Calculated properties

Q: What does r2SCAN give for MgZn2N2 in P-3m1, No. 164?
A: The density ρ is 5.60 g/cm³, the decomposition energy (negative if stable) is 30 meV/atom and the cohesive energy is 3.17 eV per atom.

Task: estimate the r2SCAN+rVV10 result for thortveitite-type Mg2P2O7.
Answer: density ρ 3.18 g/cm³, decomposition energy (negative if stable) -24 meV/atom and cohesive energy 5.60 eV per atom
Measurements on Mg2P2O7 (monoclinic, P21/c) find a density of 3.06 g/cm³.

Task: estimate the r2SCAN result for MgPt in P4/mmm.
Answer: density ρ 11.79 g/cm³, decomposition energy (negative if stable) -99 meV/atom, cohesive energy 4.61 eV per atom and DOS at EF 0.20 per eV per atom

Q: What does r2SCAN give for Pd6S in P2_1/c, No. 14?
A: The density ρ is 10.47 g/cm³, the decomposition energy (negative if stable) is 24 meV/atom, the cohesive energy is 4.07 eV per atom and the DOS at EF is 0.49 per eV per atom.

Task: estimate the r2SCAN result for Li4Zr3S8 in R-3m, No. 166.
Answer: density ρ 3.02 g/cm³, decomposition energy (negative if stable) 36 meV/atom and cohesive energy 4.84 eV per atom

Q: What does r2SCAN+rVV10 give for FeSi4P4 in P1?
A: The density ρ is 3.41 g/cm³, the decomposition energy (negative if stable) is -36 meV/atom and the cohesive energy is 4.55 eV per atom.

Task: estimate the r2SCAN result for Bi2MoO6 in Cmce, No. 64.
Answer: density ρ 8.41 g/cm³, decomposition energy (negative if stable) 59 meV/atom and cohesive energy 4.71 eV per atom
In the lab, Bi2MoO6 (koechlinite, Pca21) shows a density of 8.281 g/cm³ (X-ray density).

Q: What does r2SCAN give for zircon GdVO4?
A: The density ρ is 5.48 g/cm³, the decomposition energy (negative if stable) is -212 meV/atom and the cohesive energy is 6.59 eV per atom.
As measured, it has a density of 5.47 g/cm³ (single crystal).

Task: estimate the r2SCAN+rVV10 result for Sr2NiGa in R3m, No. 160.
Answer: density ρ 4.02 g/cm³, decomposition energy (negative if stable) 28 meV/atom, cohesive energy 3.23 eV per atom and DOS at EF 0.88 per eV per atom

Task: estimate the r2SCAN result for Ta3Pt in Pm-3n, No. 223.
Answer: density ρ 17.80 g/cm³, decomposition energy (negative if stable) -14 meV/atom, cohesive energy 7.85 eV per atom and DOS at EF 1.23 per eV per atom

Task: estimate the r2SCAN result for NiAsSe in P2_13, No. 198.
Answer: density ρ 7.08 g/cm³, decomposition energy (negative if stable) -12 meV/atom, cohesive energy 3.66 eV per atom and DOS at EF 0.52 per eV per atom
Measurements on NiAsSe (jolliffeite, Pa-3) find a density of 7.1 g/cm³ (calculated from X-ray cell).

Q: What does r2SCAN+rVV10 give for LiZn2GaSe4 in I-4, No. 82?
A: The density ρ is 4.82 g/cm³ and the cohesive energy is 3.27 eV per atom.